Computed values

HSE06 hybrid DFT gives the hexagonal HfZrN2 (11-20) surface (P6_3/mmc) (film thickness 7.9 Å) a theoretical band gap Eg of 0.00 eV.

DFT (PBEsol) predicts that Fe incorporated on the Mn sublattice in tetragonal MnNi2Zn (P4/mmm) (sublattice concentration 1/8) has a DOS near EF (about ±0.4 eV) of 0.544 states/eV per atom, a spin polarization around the Fermi energy of -25.75 %, a net magnetic moment of the simulation cell (spin only) of 36.15 μB and a maximum site-projected spin moment of 3.446 μB.

DFT (PBEsol) predicts that the (110) surface of Ti8C3N2 (C2/m) (5.1 Å film) has a surface formation energy of 2.61 J/m².

DFT (PBEsol) predicts that triclinic Sc2CuS2Te2O14 (P-1) has an atomic volume of 13.1 Å³/atom.

optB88-vdW predicts that the cubic NaSrAs (110) surface (F-43m) (film thickness 12.6 Å) has an electron affinity of 3.03 eV.

HSE12s predicts that the monoclinic Pt2AuZn6 (001) surface (C2/m) (film thickness 15.7 Å) (remark: doubtful: it includes the strain energy of another functional's geometry) has a surface formation energy of 1.07 J/m².

SCAN0 predicts that trigonal Bi3Te2S (P-3m1) (remark: doubtful) has a theoretical maximum gap around the Fermi energy of 0.315 eV and a theoretical HOMO-LUMO gap of 0.315 eV.

vdW-DF3-opt1 predicts that tetragonal Zn3Ga2Sn3N8 (P-4) has a theoretical HOMO-LUMO gap of 0.123 eV.

r2SCAN meta-GGA predicts that a nanosheet of trigonal GaSF (P3m1) (1L) (remark: doubtful) has an electron affinity of 3.24 eV.

MACE-MPA-0 (machine-learned potential) gives HfZrTiSe6 (Cm) (remark: doubtful: it includes the strain energy of another functional's geometry) a formation energy from the elements of -1.25 eV atom⁻¹.

DFT (PBEsol) predicts that tetragonal Co4Ni (I4/m) has a lattice parameter along the a axis of 5.460 angstrom, a c lattice constant of 3.475 angstrom, a density of 9.438 g cm⁻³, a ⟨dNN⟩ of 2.437 angstrom and a smallest interatomic separation of 2.435 angstrom.

MS-PBEl predicts that tetragonal Sr2Au4ZnGe3 (P-4m2) has a DOS near EF (about ±0.4 eV) of 0.395 states/eV per atom.

HSE06 hybrid DFT gives monoclinic Ag2CdSiSeTe3 (Cm) a theoretical maximum gap around the Fermi energy of 1.082 eV and a theoretical HOMO-LUMO gap of 1.082 eV.

vdW-DF-cx predicts that tetragonal ZrNi2Si2 (I4/mmm) has a DOS near EF (about ±0.4 eV) of 0.609 states/eV per atom.

r2SCAN meta-GGA predicts that W substituting for Ti in Ti3Al (P63/mmc) (1 in 18) has a lattice parameter along the a axis of 5.757 angstrom, a c lattice constant of 4.620 angstrom, a doped-site bond distance d_avg, averaged over the 12 nearest neighbours of 2.842 angstrom and a lattice volume change on a per-atom basis of -0.662 %.

PBEsol+DMFT predicts that monoclinic ZrVSi2O7 (C2) has a max. long-lived d moment (PM state) of 2.943 μB and a maximum instantaneous local moment of a d shell of 3.009 μB.